Computed values

Q: What does DFT-r2SCAN give for an O atom (bonded to 2 In and 2 Zn; 2.94 Å from the defect) at an O vacancy holding one H (charge +1; as H on metal; the missing O was bonded to 3 In; nearest metals In at 1.9 Å, In at 2.3 Å, In at 2.6 Å, Zn at 3.3 Å and Zn at 3.3 Å) in amorphous InZnO_x (In/Zn = 1/1) (remark: not checked against measurements; a learned potential made the glass; includes a lasting rearrangement of the glass; without the cell's charged background, about 0.2 eV higher per unit of positive charge; with the core hole its sign may differ)?
A: The initial-state chemical shift of the O 1s binding energy from its mean in the defect-free film is 0.10 eV and the initial-state O 1s core-level binding energy shift relative to the same atom in the defect-free structure is 0.03 eV.

Task: estimate the DFT-r2SCAN result for an O atom (bonded to 4 In; 3.93 Å from the defect) at an O vacancy with one H 2.8 Å away (charge -1; as H on metal; the missing O was bonded to 3 In; the metals nearest to the vacant site are In at 1.6 Å, In at 1.8 Å, In at 2.3 Å, In at 3.2 Å and Ga at 3.6 Å) in amorphous phase of In-Ga-Zn-O with 3:1:1 cation stoichiometry (remark: not checked against measurements; a learned potential made the glass; it may ionize in a larger cell; metals trap two of the electrons, and in HSE06 such forms are almost never as stable as charge +1; without the cell's charged background, about 0.2 eV higher per unit of positive charge; with the core hole its sign may differ).
Answer: initial-state chemical shift of the O 1s binding energy from its mean in the defect-free film 0.04 eV and initial-state O 1s core-level binding energy shift relative to the same atom in the defect-free structure 0.01 eV

Q: What does DFT-r2SCAN give for an O atom (neighbours Zn at 1.94 Å (which has 5 O), In at 2.10 Å (6 O), In at 2.14 Å (6 O), In at 2.28 Å (5 O)) in amorphous InZnO_x (In/Zn = 1/2) (non-defective cell, melt-quench realization 5) (remark: not checked against measurements; a learned potential made the glass)?
A: The initial-state chemical shift of the O 1s binding energy from its mean in the defect-free film is -0.33 eV.

Q: What does DFT-r2SCAN give for an O atom (bonded to 4 Zn; 3.15 Å from the defect) at interstitial H (charge +1; as a hydroxyl; nearest metals Zn at 2.6 Å, Zn at 2.6 Å, Zn at 2.7 Å, Zn at 3.1 Å and Ga at 3.4 Å) in amorphous GaZnO_x (Ga/Zn = 1/5) (remark: not checked against measurements; a learned potential made the glass; includes a lasting rearrangement of the glass; without the cell's charged background, about 0.2 eV higher per unit of positive charge; with the core hole its sign may differ)?
A: The initial-state chemical shift of the O 1s binding energy from its mean in the defect-free film is -0.03 eV and the initial-state O 1s core-level binding energy shift relative to the same atom in the defect-free structure is 0.10 eV.